Compound, Symmetry, System, Method, Remark, Result
gas-phase reaction TiEtCl3 → TiHCl3 + C2H4, -, -, ωB97M-V//PBE0-D3(BJ), not checked against measurements; the saddle lies below the separated products, "ΔH^‡(298 K), single step 138.6 kJ mol⁻¹; activation Gibbs energy ΔG‡ at 298 K and 1 bar for a single step 142 kJ mol⁻¹; activation Gibbs energy ΔG‡ at 500 K and 1 bar for a single step 143 kJ mol⁻¹; activation Gibbs energy ΔG‡ at 700 K and 1 bar for a single step 145 kJ mol⁻¹"
SiHCl(ads) → SiCl(ads) + H(ads) on CoSi2(110) with mixed Co/Si termination, -, -, rev-vdW-DF2, this method missed its lab check, activation energy (Ea) relative to the adsorbed reactant state 0.03 eV
InGaZnO4 with an amorphous structure, -, "Zn atom (bonded to 4 O; 2.97 Å from the defect) at interstitial H (charge -1; as H on metal; nearest metals Ga at 1.5 Å, Zn at 2.3 Å, Ga at 2.5 Å, Ga at 2.9 Å and Zn at 3.0 Å)", LAK on r2SCAN geometries, such values missed their lab check; a learned potential made the glass; the structure isn't a minimum in HSE06; usually not the lowest form at this charge, nuclear quadrupole coupling constant C_Q of ⁶⁷Zn 15.4 MHz
Pca2_1 HfO2 (010) slab in vacuum (6 cation layers), -, "P ∥ c, 1 × (O → 2 F) per face, 26 Å² cell", r2SCAN+rVV10, not checked against measurements; the k-mesh can miss a band edge, VBM depth below the mean vacuum level of the two faces 9.04 eV; electron affinity E_vac − EC (avg. of both sides) 4.13 eV; theoretical band gap (counting any surface states) 4.9 eV
gas-phase reaction Si(CH3)3(OC(CH3)(CHC(CH3)(O))) → Si(CH3)(OC(CH3)(CHC(CH3)(O))) + C2H6, -, -, optB88-vdW//PBE0-D3(BJ), not checked against measurements, ΔrH(298 K) 125.3 kJ mol⁻¹
thermal TiSi2 ALD on Si-terminated C49-TiSi2(021) (a < c < b) using TiCl4/SiH3Cl cycles, -, "doses: 10 Pa for 2 s then 100 Pa for 10 s, with 5 s purges", a mean-field microkinetic model on optB88-vdW//rev-vdW-DF2 (worse than guessing on published processes), "this model missed its lab check; some by-products' volatility is assumed; saturation is unsure, as dense layers rebuild the surface", "minimum temperature of the ALD window, scanned from 50 to 400 °C 250 °C; maximum deposition temperature within the ALD window, scanned from 50 to 400 °C 400 °C"
an isolated pair of neutral Ti and Au atoms, -, "lowest electronic state found, spin-unrestricted", scalar-relativistic r2SCAN, -, twice the total spin projection (2S_z) at 1.3 Å 3; twice the total spin projection (2S_z) at 1.4 Å 3; twice the total spin projection (2S_z) at 1.5 Å 3; twice the total spin projection (2S_z) at 1.6 Å 3; twice the total spin projection (2S_z) at 1.8 Å 3; twice the total spin projection (2S_z) at 2 Å 3
bare W(110), -, "C atom (in C5O5W; bonded to O and W, and to 3 W of the surface; C-O 1.29 Å, C-W 2.12 Å, C-surface W 2.22 to 2.43 Å) of reacted W(CO)6 (split into C5O5W (on W) and CO (on W)), coverage 0.88 per nm²", r2SCAN on r2SCAN+rVV10 geometries, other products may be lower, "ground-state Bader charge of C -0.08 e; Q_Bader of C (final state, incl. core-hole charge) -0.67 e; number of electrons gained by the adsorbate on core-hole formation from Bader analysis, which overestimates the charge transfer 1.09"
"TiN(111), with a full layer of O in the places of the next N, and H on one O in three, carrying the product of O-H* + MoO2Cl2 → O-MoO2Cl* + HCl", -, "reaction MoO2Cl* + H2 → (MoO2Cl·H2)* (with its H-H bond parted), surface cell area 0.93 nm²", rev-vdW-DF2//r2SCAN+rVV10, not checked against measurements; other bonds change too, ETS relative to the separated reactants 2.10 eV; largest Ea from a path minimum 1.93 eV; adsorbed-product state energy with respect to the isolated reactants (with annealing of the surface) -1.20 eV
fcc Ir(111) / D022 Al3Ti(112) junction, -, "bottom layer named first, 13:3 surface-cell coincidence, residual strain ≤ 2.3%, close-packed rows at 21° to those of the preceding crystal", DFT-r2SCAN, an idealized interface, "interlayer distance, lower Ir to upper Al3Ti 2.18 Å; nearest-neighbour Ir–Al distance from the lower Ir to the upper Al3Ti 2.43 Å; nearest-neighbour Ir–Ti distance from the lower Ir to the upper Al3Ti 2.39 Å"
Al3Sc, Pm-3m, "free-standing 1.02 nm thick (100) film, 5 atomic layers, both faces Al-terminated, with 6 H atoms/nm² adsorbed in an ordered layer on the top face, 300 K, current along [010]", DFT-r2SCAN, not checked against measurements, ballistic electrical conductance per unit transverse length 7.90 G₀/nm; specific ballistic conductance Gb/A 0.599 ×10¹⁵ S/m²; Sharvin conductance per unit area relative to the bulk value 1.03; electrical conductivity normalized to the bulk value for the same constant relaxation time 0.780; fraction of the adsorbate-free film's ballistic conductance along the same lattice direction 1.12
gas-phase reaction GeH(NMe2)3 → Ge(NMe2)3 + H, -, -, a collision-limit estimate on r2SCAN-D4//PBE0-D3(BJ), not checked against measurements, "log10 k∞ (s⁻¹), upper bound, 200 °C -17.3; log10 k∞ (s⁻¹), upper bound, 300 °C -11.3; log10 k∞ (s⁻¹), upper bound, 400 °C -7.1"
gas-phase dissociation In(OiPr) → In + OiPr, -, -, CCSD(T)//ωB97X-D3(BJ), not checked against measurements, D_0 3.57 eV
amorphous In-Zn oxide (In:Zn = 1:5), -, hydroxyl's O at interstitial H (charge +1), LAK ΔSCF on r2SCAN geometries, a learned potential made the glass; most sites include a lasting rearrangement of the glass, site-to-site variation (1σ) in the O 1s core-level shift across 8 sites 0.43 eV
C15 ZrNi2, -, DFT-r2SCAN optimised crystal structure, HSE06 + Boltzmann transport with a constant mean free path, the same calculation in r2SCAN missed its lab check; the lattice has imaginary phonons at 295 K in one or more functionals; the mean Hall coefficient's sign depends on the scattering that is assumed, ordinary low-field Hall coefficient RH at 295 K (negative for electrons) 0.832 ×10⁻¹⁰ m³/C
"hydroxylated α-Al2O3(0001), with 15.3 bridging OH per nm²", -, "band of the bend of OH bonded to two Al (mixed with the bend of OH bonded to two Al and Mo; the 2nd highest in wavenumber of 4 such; 2 modes per cell) at the reacting site after the step O-H* + MoOCl4 → O-MoOCl3* + HCl, 1.4 nm² cell", rev-vdW-DF2, such values missed their lab check in r2SCAN+rVV10; the product may have lower forms, harmonic vibrational frequency (intensity-weighted average) 915 1/cm